Calculated properties

According to PBEsol, SrTiO3 (perovskite) (pseudomorphic (111) film on SrNbO3, Cc symmetry) (remark: not checked against measurements) has a lowest non-acoustic phonon frequency at the gamma point (20-atom cell, LO-TO splitting omitted) of 48 cm-1 and a highest zone-centre optical phonon frequency in the 20-atom cell without LO-TO splitting of 790 cm-1. According to DD-RSH-CAM, a ruthenium interstitial defect (Ru_i) in sphalerite ZnTe (remark: a lower state may be missing; this method missed its lab check on levels) has a full width at half maximum of the emission band at 300 K for electron capture at charge +1 of 0.26 eV. According to r2SCAN, a complex of boron at the germanium position and an oxygen interstitial defect (B_Ge–O_i) in zincblende Si0.5Ge0.5 (-1 charge state in the ordered alloy) (remark: such values missed their lab check; one k-point can split like atoms by about 0.3 eV) has a Ge 2p ΔBE (initial state, defective minus perfect crystal, 3-atom average at 3.7 Å from the defect center) of -0.43 eV, a Ge 2p ΔBE (initial state, defective minus perfect crystal, 4-atom average at 3.8 Å from the defect center) of -0.23 eV and a Ge 2p ΔBE (initial state, defective minus perfect crystal, 3-atom average at 4.3 Å from the defect center) of -0.38 eV. According to r2SCAN, arsenic at the oxygen position (As_O) in baddeleyite-type HfO2 (3-fold Hf-coordinated O site, mean distance 2.08 Å, total magnetic moment 1 μB for q = +2 and 0 μB for q = +1, metastable configuration for q = +1) (remark: it has rearranged away from the named sites; one charge is never the lowest (negative U); such energies were too low in their lab check) has a vertical emission energy for radiative electron capture at charge state +2 of 1.68 eV and an optical ionization energy (vertical) for electron detrapping from charge +1 of 3.43 eV. At the transition-state theory on r2SCAN+rVV10 level, the reaction O-H* + IiPr → O* and (IiPr·H)* (IiPr = 1,3-diisopropylimidazol-2-ylidene) on methylated amorphous SiO2 (a model of SiOCH), with 2.8 Si-CH3 and 1.4 OH per nm² (1.45 nm² cell, gas at 10 Pa) (remark: this method missed its lab check on sticking probabilities; no saddle was found; one patch of a glass that a learned potential made; the product can fall back, so it assumes a further step that takes 1 s; the slab may have a lower form) shows a log10 of the net rate per site in s⁻¹ at 150 °C, ignoring competing reactions of 2.3, a log10 of the net rate per site in s⁻¹ at 250 °C, ignoring competing reactions of -1.0, a log10 of the net rate per site in s⁻¹ at 350 °C, ignoring competing reactions of -3.3 and a log10 of the net rate per site in s⁻¹ at 450 °C, ignoring competing reactions of -4.9. According to ωB97M-V/SMD//B3LYP-D4 with 12 explicit outer waters, [Fe(C6H4O2)(OH)(H2O)3]⁰(aq) (octahedral, sextet, ligand bound by 2 phenolic O; ligand, in any protonation state: catecholate) has a total outer-water charge (IAO) of -0.04 e. According to r2SCAN, α-MoSi2 in I4/mmm (remark: not checked against measurements) has a S_F, summed over both spins of 5.19 Å⁻², a mean Fermi velocity v_F of 6.43 ×10⁵ m/s and a N(E_F) of 0.0684 states/(eV atom). According to a mean-field microkinetic model on optB88-vdW//rev-vdW-DF2 (worse than guessing on published processes), Ru growth on Ru(0001) by thermal ALD with sequential exposures to Ru(CH2CHCH2)2(1,5-COD) and CH3CH(CH3)OH (doses: 10 Pa for 2 s then 100 Pa for 10 s, with 5 s purges, cod: 1,5-cyclooctadiene) (remark: this model missed its lab check; the model has no sink for the precursor's carbon, so any that stays limits growth; no growth of Ru, with solid C favoured; that may be false, as this functional puts deposition too far uphill) has a net Ru GPC at 100 °C of 0.00 atoms/nm², a net Ru GPC at 200 °C of 0.00 atoms/nm², a net Ru GPC at 300 °C of 0.00 atoms/nm² and a net Ru GPC at 400 °C of 0.00 atoms/nm². According to rev-vdW-DF2, adsorbed BHN(C(CH3)(NCH3))(CH3) on the (111) surface of iridium (remark: this method missed its lab check; some starts fell apart, so it may be short-lived) has a formation energy w.r.t. BH3(g) + NH3(g) + CH4(g) + H2(g) of 0.47 eV. At the TASK level, interstitial hydrogen close to the interface of SiO2 with the (001) face of silicon (model 2) (0.1 Å into Si from interface 2, 2 Si bonds at q = +1, 1 Si bonds at q = -1) (remark: one site in one model; the same calculation in HSE06 missed its lab check) shows an energy of the 0/-1 charge transition level above the valence-band maximum of silicon of 0.96 eV. According to scalar-relativistic ωB97M-V, an isolated neutral F–Xe atom pair (pair energy minus the sum of the isolated-atom energies, lowest state found) (remark: not checked against measurements) has a V(r = 0.2 Å) of 8770.5 eV, a V(r = 0.25 Å) of 5403.4 eV, a V(r = 0.3 Å) of 3577.1 eV, a V(r = 0.35 Å) of 2497.0 eV, a V(r = 0.4 Å) of 1787.1 eV and a V(r = 0.45 Å) of 1293.4 eV. According to RPBE//rev-vdW-DF2, the reaction AlCpI2* → AlCpI* + I* on Al-terminated θ-CuAl2(001) (remark: this method puts whole depositions too far uphill; an adsorbate has partly split) has a ΔE_rxn (species adsorbed separately) of 0.09 eV. At the ωB97M-V//ωB97X-D3(BJ) level, the gas-phase dissociative electron attachment e⁻ + 2-C5F8 → CF3CCCF2CF2 + F⁻ (parent molecule: octafluoro-2-pentyne) (remark: not checked against measurements) shows a thermodynamic threshold energy at 0 K of 2.01 eV. According to ωB97M-V/SMD//B3LYP-D4, the second intermediate in the aqueous cleavage of the Si-N bond of Si(NH2)(OH)2-NH2 (a cluster model of silicon nitride) by water (3 further explicit waters, in pure water, associative path; at this point: adduct) has a Wiberg bond order (WBO) of the silicon–nitrogen bond to the leaving group of 0.44, an IAO-derived charge of the silicon center of 1.80 e and a leaving N atom charge (IAO) of -0.76 e. At the scalar-relativistic CCSD(T) level, an isolated neutral Na–Ta atom pair (pair energy minus the sum of the isolated-atom energies, lowest state found) (remark: not checked against measurements; lacks spin-orbit coupling, which matters here; less sure, as one determinant describes the pair poorly) shows a V(r = 1.5 Å) of 12.42 eV, a V(r = 1.6 Å) of 8.582 eV, a V(r = 1.8 Å) of 4.338 eV and a V(r = 2.2 Å) of 0.875 eV. At the detailed balance with unit sticking on rev-vdW-DF2 level, Al(acac)I2 adspecies on the (110) surface of Al/Rh-terminated RhAl (acac: acetylacetonate) (remark: this method missed its lab check on binding energies; an adsorbate has partly split; some starts fell apart, so it may be short-lived) shows a log10 of the thermal desorption rate constant k_des in s⁻¹ at 200 °C of -14.2, a log10 of the thermal desorption rate constant k_des in s⁻¹ at 300 °C of -8.7 and a log10 of the thermal desorption rate constant k_des in s⁻¹ at 400 °C of -4.8.